Crystal, Symmetry, Case, Theory, Result
ordered Cd0.25Hg0.25Zn0.5S, I-4, -, PET-OMAD-S (machine-learned potential), lowest optical-branch frequency at the BZ center (negative for an imaginary mode) 50.06 1/cm
ordered Sn0.75Ge0.25O2, P-4m2, -1% (110) biaxial strain, r2SCAN+D3(BJ)-ATM, "lowest optical-branch frequency at the BZ center (negative for an imaginary mode) 50.90 1/cm; mean high-frequency relative permittivity 3.758; n_avg (long-wavelength limit, mean over directions) 1.939"
Cu2CdSnS2Se2, C2, "ε_biax = +1.5% in the (001) plane, all other strains zero", PET-OMAD-S (machine-learned potential), lowest optical-branch frequency at the BZ center (negative for an imaginary mode) 55.08 1/cm
Sr2PbSnO6, P2_1/c, at 4 GPa, PBEsol, lowest optical-branch frequency at the BZ center (negative for an imaginary mode) 79.80 1/cm
IrGe, P213, -, LDA, lowest optical-branch frequency at the BZ center (negative for an imaginary mode) 92.75 1/cm
ordered PbHg0.5Zn0.5S2, P3m1, with the lattice vectors of Cd2HgZnS4, r2SCAN, lowest optical-branch frequency at the BZ center (negative for an imaginary mode) -50.93 1/cm
Rb2NaP, P6_3/mmc, -, PET-OMAD-S (machine-learned potential), lowest optical-branch frequency at the BZ center (negative for an imaginary mode) 53.01 1/cm
Ag2ZnSiS4, I-4, -, PET-MAD-S 1.6 (machine-learned potential), lowest optical-branch frequency at the BZ center (negative for an imaginary mode) 27.96 1/cm
BeCuGaSe3, Cm, -, PBEsol, lowest optical-branch frequency at the BZ center (negative for an imaginary mode) 66.20 1/cm
Rb2PdTeSe, Imm2, -, PET-OMat-S (machine-learned potential), lowest optical-branch frequency at the BZ center (negative for an imaginary mode) 46.14 1/cm
ordered Cd0.5Hg0.25Zn0.25Te, P3m1, -, PBEsol, lowest optical-branch frequency at the BZ center (negative for an imaginary mode) 20.08 1/cm; orientation-averaged phonon thermal conductivity at 300 K 2.111 W/(m·K); κL perpendicular to c at 300 K 2.299 W/(m·K); phonon thermal conductivity along the c-axis at 300 K 1.738 W/(m·K); orientation-averaged phonon thermal conductivity at 300 K for isotopically pure material 2.134 W/(m·K)
calcium metagermanate perovskite, Pnma, +0.5% axial strain in the [001] direction, r2SCAN+D3(BJ), "lowest optical-branch frequency at the BZ center (negative for an imaginary mode) 150.6 1/cm; mean high-frequency relative permittivity 4.053; n_avg (long-wavelength limit, mean over directions) 2.013"
Mg2TiGeO6, C2/m, -, SevenNet-l3i5 (machine-learned potential), lowest optical-branch frequency at the BZ center (negative for an imaginary mode) -197.1 1/cm
half-Heusler HfRhSb, -, -, r2SCAN, "lowest optical-branch frequency at the BZ center (negative for an imaginary mode) 160.7 1/cm; mean high-frequency relative permittivity 14.60; n_avg (long-wavelength limit, mean over directions) 3.821; birefringence Δn (ne − no) 0.000"
Cu2HgGeSTe2Se, Cm, with the lattice vectors of Cu2HgSiSTe2Se, PET-OMat-S (machine-learned potential), lowest optical-branch frequency at the BZ center (negative for an imaginary mode) 24.51 1/cm
ordered Si0.5Ge0.5, Imm2, "ε_biax = -2.4% in the (001) plane, all other strains zero", r2SCAN, lowest optical-branch frequency at the BZ center (negative for an imaginary mode) 102.7 1/cm
Ba2MgS2I2, I4/mmm, -, r2SCAN, lowest optical-branch frequency at the BZ center (negative for an imaginary mode) 54.00 1/cm; orientation-averaged phonon thermal conductivity at 300 K 1.461 W/(m·K); κL perpendicular to c at 300 K 1.888 W/(m·K); orientation-averaged phonon thermal conductivity at 300 K for isotopically pure material 1.475 W/(m·K)
Pb2Hg2Zn3Te7, R3m, with the lattice vectors of Cd2Hg2Zn3Te7, PBEsol, lowest optical-branch frequency at the BZ center (negative for an imaginary mode) -25.84 1/cm
CdLuAsS, R3m, with the lattice vectors of CdInAsS, PBEsol, lowest optical-branch frequency at the BZ center (negative for an imaginary mode) 19.03 1/cm
Ca2PdZn3, R-3m, -, MACE-MPA-0 (machine-learned potential), lowest optical-branch frequency at the BZ center (negative for an imaginary mode) 84.27 1/cm
Ta2NbAsB2, Amm2, -, r2SCAN, lowest optical-branch frequency at the BZ center (negative for an imaginary mode) 72.32 1/cm
vanadium(II) selenide, P-6m2, -, HSE06, lowest optical-branch frequency at the BZ center (negative for an imaginary mode) 318.3 1/cm
Mg2SrS3, P-3m1, -, WC, lowest optical-branch frequency at the BZ center (negative for an imaginary mode) 109.4 1/cm
CsLiGeF6, P312, -, PET-MAD-S 1.6 (machine-learned potential), lowest optical-branch frequency at the BZ center (negative for an imaginary mode) 53.12 1/cm